Calculated properties

- O vacancy decorated with NH near the interface of amorphous La₂O₃ on amorphous SiO₂, 0.5 Å into the amorphous La2O3 from interface 1: DFT (r2SCAN) (remark: one site in one model; a metastable level in HSE06; the passivant doesn't stay bonded at the defect; includes a wider rearrangement of the stack; its depth differs with its charge; the same calculation in HSE06 missed its lab check) defect level (-1/-2) above E_V of a-La₂O₃ 2.57 eV